Computed values

## bond-breaking step MoOCl4* → MoCl4* + oxygen adatom on molybdenum (110) with a preadsorbed CO density of 5.3 nm⁻², A = 1.12 nm²
rev-vdW-DF2 results
remark: this method missed its lab check on clean surfaces' barriers; the saddle has no imaginary mode on a rigid slab; the layer rearranges into a higher form than its reference, and a lower one may exist; any barrier to entering the layer is left out; further bonds break past the saddle
energy of the transition state relative to the gas-phase reactant: -5.10 eV

## dissociation of adsorbed Rh(hfac)(CO)2 into adsorbed Rh(hfac)(CO) and adsorbed CO on Rh(111) carrying 15.9 preadsorbed Zn atoms per nm², 1.57 nm² cell, hfac: hexafluoroacetylacetonate
RPBE//rev-vdW-DF2 results
remark: the barrier may be too high, as the path starts above the reactants' lowest state
energy of the transition state relative to the gas-phase reactant: 1.55 eV
energy of the transition state less that on the clean surface, both relative to the gas: 1.69 eV